Si(100)-(2×1), with one H on each dimer atom versus methylated amorphous SiO2 (a model of SiOCH), with 2.8 Si-CH3 and 1.4 OH per nm², initial uptake of SiH2I2 after the inhibitor (dimethylamino)trimethylsilane (100 Pa; a full layer wherever it stays), precursor pressure of 10 Pa
functional: transition-state theory on r2SCAN+rVV10 (no better than guessing on published processes)
remark: this method missed its lab check on sticking probabilities; first steps on ideal surfaces, not a film's selectivity; one patch of a glass that a learned potential made; the limits are for a further step that takes 1 s or no time; the slab may have a lower form; this approach missed its lab check on selectivity; uptake on H-terminated Si is rough; uptake on SiOCH may be too low
log10 relative uptake rate (H-terminated Si vs. SiOCH, 250 °C, lower limit): -2.8
log10 relative uptake rate (H-terminated Si vs. SiOCH, 400 °C, lower limit): -2.0
log10 relative uptake rate (H-terminated Si vs. SiOCH, 550 °C, lower limit): -1.4
upper limit at 250 °C of log10(uptake rate on H-terminated Si / uptake rate on SiOCH): -1.0
upper limit at 400 °C of log10(uptake rate on H-terminated Si / uptake rate on SiOCH): -0.5
upper limit at 550 °C of log10(uptake rate on H-terminated Si / uptake rate on SiOCH): -0.2